DFT results

Task: estimate the DFT-HSE06 result for Y4HfZrN6 (space group C2/m).
Answer: calculated band gap 0.00 eV